Simulation summary

GGA-PBEsol run on polar orthorhombic (Pca21) Hf0.75Zr0.25O2 with Al on 12.5% of the cation sites and compensating vacancies on 3.12% of the O sites, stress-free, one quasi-random Hf21Zr7Al4O62 cell, single domain, axis 1 the long one and 3 along the polarization as counted from fluorite (remark: not checked against measurements) finished: stiffness matrix element C44 = 75 GPa, stiffness matrix element C55 = 44 GPa, stiffness matrix element C66 = 91 GPa
HSE06 on r2SCAN geometries run on low-density non-crystalline InGaZnO₄ (mass density 5.53 g/cm³), Ga atom (bonded to 4 O; 3.43 Å from the defect) at interstitial H (charge -1; as H on metal; nearest metals Ga at 1.7 Å, Ga at 2.0 Å, Zn at 2.9 Å, Ga at 2.9 Å and Ga at 3.4 Å) (remark: such values missed their lab check; a learned potential made the glass; usually not the lowest form at this charge; includes a lasting rearrangement of the glass) finished: gallium-71 quadrupolar coupling C_Q = 16.0 MHz
RPBE ΔSCF on r2SCAN+rVV10 geometries run on (2×2)-O_hcp/Ru(0001) at θ_O = 0.25, Si atom (in ISi; bonded to I, and to O and Ru of the surface) of reacted SiI4 (split into ISi (on O and Ru) and 3 × I (on Ru)), adsorbate coverage of 0.99 per nm² (remark: not checked against measurements; other products may be lower) finished: silicon 2p3/2 core-electron binding energy shift (ΔCEBE) from Si bonded to 4 I in gaseous SiI₄, after addition of the work function of the surface without adsorbate = -3.27 eV
r²SCAN run on amorphous InZnO_x (In/Zn = 1/3), O atom (bonded to 1 In and 3 Zn; 2.70 Å from the defect) at an O vacancy holding two H (charge +2; as one H on metal and a hydroxyl; the missing O was bonded to 3 In and 1 Zn; nearest metals Zn at 2.1 Å, In at 2.1 Å, In at 2.2 Å, In at 2.7 Å and Zn at 2.8 Å) (remark: such values missed their lab check; a learned potential made the glass) finished: ¹⁷O quadrupole coupling constant (C_Q) = 2.64 MHz, asymmetry η_Q of the quadrupole coupling tensor = 0.89
HSE06//r2SCAN+rVV10 run on rearranged OH-terminated amorphous Al₂O₃ after adsorption of 7.2 HCl/nm², 1.11 nm² supercell (remark: a rebuilt layer, which a real surface needn't reach; one patch of a glass that a learned potential made) finished: E_vac(modified) − E_vac(unmodified), each relative to the potential deep in the slab = 1.85 eV
rev-vdW-DF2 run on reaction AlHCl₂(a) → AlCl₂(a) + H(a) on Al-terminated γ-TiAl(110) finished: stretched Al-H bond length in the TS geometry (bond breaking) = 2.31 Å, TS imaginary mode frequency with a frozen slab (absolute value) = 132 1/cm, q_Bader(ads) at the TS = -1.60 e, ZPE(TS) − ZPE(reactant state) = -0.07 eV
r2SCAN+rVV10 run on slab model of the monoclinic Hf₀.₅Zr₀.₅O₂ (001) surface (P21/c, free-standing, 6 cation layers), alternating Hf/Zr planes, under -1.5% in-plane biaxial strain, no adsorbates (remark: not checked against measurements; the k-mesh can miss a band edge) finished: higher of the two faces' vacuum levels minus the valence band edge energy = 7.48 eV, IP (surface with the lower vacuum level) = 7.36 eV, higher-vacuum-level-side electron affinity = 3.56 eV, electron affinity of the surface with the lower vacuum level = 3.45 eV, theoretical band-gap energy (counting any surface states) = 3.91 eV
rev-vdW-DF2 run on SiMe2Cl2 adsorbed on bare Rh(111), 1.01 intact molecules per nm² (remark: at best metastable, as a reacted form is lower in r2SCAN+rVV10) finished: closest bonding distance of adsorbate Cl to surface Rh = 2.64 Å
harmonic transition-state theory on RPBE//rev-vdW-DF2 run on Cl-elimination step SiClN(C(CH₃)(NCH₃))(CH₃)(ad) → SiN(C(CH₃)(NCH₃))(CH₃)(ad) + Cl(ad) on the Ru/Si termination of CsCl-structure RuSi(110) (remark: the surface itself rearranges; a lower minimum than the products' lies just after the saddle) finished: log10 of the reverse rate coefficient in s⁻¹ per surface site at 300 °C, for unit coverages of the reacting species = 12.4
B2GP-PLYP-D3(BJ)//ωB97X-D3(BJ) run on gas-phase ion-pair formation e⁻ + BH2Et → BHEt⁺ + H⁻ + e⁻ (remark: not checked against measurements) finished: 0 K thermochemical threshold energy = 10.66 eV
HSE06 on r2SCAN geometries run on amorphous phase of In-Ga-Zn-O with 2:1:1 cation stoichiometry, Zn atom (neighbours O at 1.88, 2.04, 2.18 and 2.21 Å; H at 1.93 Å; nearest metal Ga at 2.85 Å; 1.93 Å from the defect) at an O vacancy holding one H (charge +1; as H on metal; the missing O was bonded to 2 In and 2 Zn; nearest metals Zn at 2.0 Å, In at 2.2 Å, In at 2.2 Å, Zn at 2.5 Å and Zn at 3.5 Å) (remark: such values missed their lab check; a learned potential made the glass; the sign means little, as η is near 1) finished: C_Q(⁶⁷Zn) = -33.2 MHz, asymmetry η_Q of the quadrupole coupling tensor = 0.85
HSE06 + Boltzmann transport with a constant relaxation time run on Lu₇Te (Cmcm), r2SCAN-optimized geometry with lattice parameters a < b < c (remark: the same calculation in r2SCAN missed its lab check on Hall coefficients for a constant mean free path; a lower, magnetic state may exist; so anisotropic that a polycrystal's value can lie far from the mean) finished: ordinary Hall effect (OHE) coefficient in a weak a-axis magnetic field at 295 K (negative for electrons) = -15.5 ×10⁻¹⁰ m³/C, ordinary Hall effect (OHE) coefficient in a weak b-axis magnetic field at 295 K (negative for electrons) = -0.082 ×10⁻¹⁰ m³/C, low-field ordinary Hall coeff. (295 K, B ∥ c, n-type negative) = -5.48 ×10⁻¹⁰ m³/C, low-field ordinary Hall constant at 295 K, averaged over field directions (positive if hole-like) = -7.01 ×10⁻¹⁰ m³/C